Computed values

At the r2SCAN level, the neutral Ga vacancy in BaGaAl (No. 129) (24-atom supercell) shows an average outward movement of the atoms coordinating the defect site of -0.101 Å and a largest displacement magnitude among host-lattice atoms of 0.143 Å.
According to PBEsol, ordered AgBTe0.5Se1.5 (No. 1) has a hole conductivity effective mass (directional harmonic mean) of 0.280 m_e and a median ħω of optical transitions of 4.195 eV.
At the r²SCAN-L level, a neutral Pt-on-Cu antisite in Pt2CuAl (I4/mmm) (32-atom cell, from the pure elements) (remark: doubtful: it includes the strain energy of another functional's geometry) shows an energy of formation of 0.80 eV.
At the PBEsol level, the ordered In0.25Ga0.75(100) surface (No. 139) (6.1 Å slab) shows a surface formation energy of 0.61 J/m^2.
At the r2SCAN level, a substitutional Ru impurity at the Ni site in β1-trinickel silicide (1-in-24 replacement) shows a mean density of states in a window of roughly ±0.4 eV centred on E_F of 0.689 states/eV per atom.
According to HSE03+SOC, the (100) surface of ScHf2Si2 (P4/mbm) (14.0 Å film) has a mean density of states in a window of roughly ±0.2 eV centred on E_F of 0.778 states/eV per atom.
At the PBEsol level, Cd4SSe2Te (Amm2) shows a cell volume per atom of 28.5 Å3/atom.
According to PBEsol, the (100) surface of Ge2Si (P2/m) (10.3 Å film, hydrogen-capped) has an ionization potential of 4.63 eV.
According to mBEEF, the HfCoAs(100) surface (No. 62) (9.6 Å slab) has a vacuum work function of 4.62 eV.
According to optB88-vdW, a substitutional Ba impurity at the Sr site in SrAgSi (No. 194) (1-in-8 replacement) has a mean density of states in a window of roughly ±0.4 eV centred on E_F of 0.672 states/eV per atom.
According to r2SCAN, the Cs4PtO4(100) surface (No. 87) (8.5 Å slab) (remark: doubtful: the gap is so narrow that the bands may be crossed or inverted) has a calculated band-gap energy of 0.11 eV.
According to MACE-MPA-0 (machine-learned potential), Ta8Nb5 (No. 2) (remark: without LO-TO splitting) has a highest phonon wavenumber at q = 0 (without LO–TO splitting) of 180 cm-1.
At the PBEsol level, MgZr2Mo (No. 123) shows a bulk modulus B of 92 GPa.
According to PBEsol, the BaMg2Ga6(100) surface (No. 71) (8.6 Å slab) has a vacuum work function of 3.75 eV.
According to r2SCAN, a substitutional Li impurity at the Zn site in CaZn (No. 166) (1-in-14 replacement) has a ΔE_sub of 0.83 eV.
At the LDA level, the (001) surface of C54 TiGe2 (Fddd) (4.4 Å film) shows a mean density of states in a window of roughly ±0.2 eV centred on E_F of 0.788 states/eV per atom.
At the HSE06 level, Ca6PdAu5 (Cmmm) shows a calculated band-gap energy of 0.00 eV.
At the LDA level, a substitutional Be impurity at the Pd site in Pd3In (No. 221) (1-in-24 replacement) shows a mean density of states in a window of roughly ±0.4 eV centred on E_F of 0.619 states/eV per atom.
At the LDA level, V4Rh5 (No. 139) (remark: doubtful: it includes the strain energy of another functional's geometry) shows a formation energy of -0.32 eV/atom.
According to PBEsol, a (110) film of Ti2ZnGe3 (about 8 Å thick (on the ordered crystal's own axes)) has a mean density of states in a window of roughly ±0.2 eV centred on E_F of 0.642 states/eV per atom.
According to r2SCAN, the RhPt3In(001) surface (No. 63) (3.9 Å slab) has a surface formation energy of 1.84 J/m^2.
At the PBEsol level, the orthorhombic zinc germanium nitride(010) surface (6.4 Å slab) shows a mean nearest-neighbour distance of 1.854 Å, a film thickness (nucleus to nucleus) of 5.197 Å and a minimum interatomic distance of 1.780 Å.
According to PBEsol, a substitutional O impurity at the N site (site 3 of 6) in ScAl2B3N6 (No. 8) (16.7% O doping) (remark: doubtful: the moment doesn't fit the electron count, so bands are partly filled on this k-mesh) has a total spin moment m_s of the cell of 0.555 Bohr magnetons and a max. atomic spin moment m_s of 0.146 Bohr magnetons.
At the r²SCAN+rVV10 level, a substitutional Nb impurity at the Ti site in Ti2IrRhCo2Al2 (No. 115) (1-in-8 replacement) shows a mean density of states in a window of roughly ±0.4 eV centred on E_F of 0.319 states/eV per atom, a spin polarization ratio near the Fermi energy of 96.54 %, a total spin moment m_s of the cell of 9 Bohr magnetons and a max. atomic spin moment m_s of 1.355 Bohr magnetons.
At the HSE06 level, the Ba5Ga2Bi5(110) surface (No. 12) (13.4 Å slab) shows a calculated band-gap energy of 0.00 eV.
According to PBEsol, W substituting for Ti in ScTiIrCo (F-43m) (1 in 8) has a lattice parameter a of 6.170 Å, an average of the 8 shortest interatomic distances from the doping site of 2.653 Å and a ΔV_atom/V_atom of 0.229 %.
According to HSE06+D3, a sheet of BiSeBr (P3m1) (1 layer) has an average electron effective mass of 0.22 m_e.
According to PBEsol, GdNiZn (No. 157) has a lattice parameter a of 6.938 Å and a unit-cell edge length c of 3.742 Å.
According to MACE-MPA-0 (machine-learned potential), a substitutional As impurity at the Si site in HfPtSi (No. 62) (1-in-8 replacement) has a ΔE_sub of 0.68 eV.
At the r2SCAN level, a substitutional Ag impurity at the Cu site (4-fold site) in Y2Cu3GaGe4 (No. 21) (1-in-9 replacement) shows a ΔE_sub of 0.38 eV.
According to PET-MAD-S 1.6 (machine-learned potential), the TlHgCl3(010) surface (No. 62) (4.3 Å slab) has a surface formation energy of 0.14 J/m^2.
According to TM, the neutral Al vacancy in Zn7Al (No. 225) (32-atom host supercell, Al-rich regime) (remark: doubtful: it includes the strain energy of another functional's geometry) has an energy of formation of 0.82 eV.